a-In-Ga-O (cation ratio In:Ga = 3:1), In atom (bonded to 6 O at 2.10 to 2.46 Å), non-defective cell, melt-quench realization 5 | r²SCAN (remark: such values missed their lab check, which had only other elements; a learned potential made the glass; the sign means little, as η is near 1) | ¹¹⁵In quadrupolar coupling constant C_Q: 198 MHz | EFG asymmetry parameter η: 0.95
amorphous In-Ga oxide (In:Ga = 2:1), In atom (bonded to 6 O at 2.09 to 2.32 Å), defect-free, quenched sample 5 | r²SCAN (remark: such values missed their lab check, which had only other elements; a learned potential made the glass; the sign means little, as η is near 1) | ¹¹⁵In quadrupolar coupling constant C_Q: -199 MHz | EFG asymmetry parameter η: 0.96
a-In-Zn-O (cation ratio In:Zn = 2:1), In atom (neighbours O at 2.10, 2.19, 2.21 and 2.28 Å; H at 1.81 Å; nearest metal In at 3.02 Å; 1.81 Å from the defect) at an O vacancy holding two H (charge 0; as two H on metals; the missing O was bonded to 4 In; nearest metals In at 2.1 Å, In at 2.3 Å, In at 2.4 Å, In at 2.8 Å and Zn at 3.7 Å) | LAK on r²SCAN geometries (remark: such values missed their lab check, which had only other elements; a learned potential made the glass) | ¹¹⁵In quadrupolar coupling constant C_Q: -258 MHz | EFG asymmetry parameter η: 0.64
amorphous InGaZnO4 (cooled at 3 K/ps), In atom (bonded to 6 O; 2.71 Å from the defect) at interstitial H (charge -1; as a hydroxyl; nearest metals Zn at 2.5 Å, In at 2.6 Å, In at 2.7 Å, In at 2.7 Å and In at 2.7 Å) | HSE06 on r²SCAN geometries (remark: such values missed their lab check, which had only other elements; a learned potential made the glass; metals trap two of the electrons, and in HSE06 such forms are almost never as stable as charge +1; includes a lasting rearrangement of the glass) | ¹¹⁵In quadrupolar coupling constant C_Q: -247 MHz